When the decomposition of surface-bound CH<sub>4</sub> to surface-bound CH<sub>3</sub> and hydrogen adatom on Ru(0001) is calculated with rev-vdW-DF2 (remark: this method missed its lab check), the activation barrier from the adsorbed reactant is 0.64 eV and the energy of the transition state relative to the gas-phase reactant is 0.52 eV.

We ran RPBE//rev-vdW-DF2 on Mo(110): cyclo[C(CH<sub>2</sub>CH<sub>2</sub>)CHCHCHCH]* → cyclo[C(CHCH<sub>2</sub>)CHCHCHCH]* + H* and found that its activation barrier from the adsorbed reactant is 0.25 eV.